Simulation summary

rev-vdW-DF2 run on Ru(acac)2(CO)2 adsorbed on Ru(0001) precovered with 5.7 CO per nm², 1.59 nm² cell, acac: acetylacetonate finished: shortest bond from adsorbate Ru to surface Ru = 2.92 Å, minimum bond length from adsorbed-species hydrogen to surface ruthenium = 1.93 Å, minimum bond length from adsorbed-species oxygen to surface ruthenium = 2.08 Å, minimum bond length from adsorbed-species carbon to surface ruthenium = 1.94 Å, longest C-H bond length in the adsorbate = 1.16 Å, largest C-C bond length inside the adsorbate = 1.50 Å